DFT results

* tetragonal Co<sub>2</sub>HfIr<sub>2</sub>Tl<sub>2</sub>Zr in P-4m2: HSE06 density of states within about 0.2 eV of the Fermi energy 0.328 states/eV per atom, degree of spin polarisation around E<sub>F</sub> 48.50 %, largest local spin magnetic moment μ<sub>spin</sub> 1.733 Bohr magnetons
* tetragonal Ba<sub>2</sub>Pd<sub>2</sub>Pt<sub>2</sub>Sb<sub>3</sub> in I-4m2: LDA (remark: doubtful: it includes the strain energy of another functional's geometry) ΔE<sub>f</sub> -0.74 eV/atom
* CuFeP2 in P21/m: PBEsol average volume per atom 12.1 Å3/atom
* tetragonal ordered Hf<sub>0.25</sub>Zr<sub>0.75</sub>O<sub>2</sub> in I-42m: TPSS absorption edge at α = 10 μm⁻¹ 4.604 eV, R at 589 nm 16.82 %, RI at 589 nm 2.390, imaginary refractive index (589 nm) 0.000, RI at 193 nm 2.700, imaginary refractive index (193 nm) 1.004
* cubic LiPtVZn in F-43m: LDA polycrystalline longitudinal sound velocity 5.097 km/s, transverse elastic wave velocity in the polycrystal 2.686 km/s, Debye temperature derived from elastic moduli 382.7 K
* triclinic FInO<sub>3</sub>Se in P-1: PBEsol median of the energy distribution of optical transitions 8.157 eV, m<sub>h</sub>* (harmonic average over directions) 2.648 m_e
* HfScCu2Si2 in P21/m: PET-OMAD-S (machine-learned potential) average volume per atom 15.0 Å3/atom
* orthorhombic Cu<sub>2</sub>SnTe<sub>3</sub> in Imm2: HSE12s average volume per atom 29.2 Å3/atom
* orthorhombic CFe<sub>2</sub>V in Pna2<sub>1</sub>, -2.25% uniaxial strain along [100]: SevenNet-0 (machine-learned potential) E<sub>strained</sub> − E<sub>unstrained</sub> 2.820 meV/atom, σ (uniaxial, tension positive) -4.084 GPa
* tetragonal Nb<sub>5</sub>S<sub>2</sub> in I4/mmm: mBEEF (remark: doubtful) density of states within about 0.2 eV of the Fermi energy 0.661 states/eV per atom
* Hf2RhPd3 in P4mm: PET-MAD-S 1.6 (machine-learned potential) C<sub>44</sub> 63.50 GPa, VRH Poisson's ratio 0.390
* triclinic AuBrI<sub>3</sub>Sc in P1: rVV10 m<sub>h</sub>* (harmonic average over directions) 0.979 m_e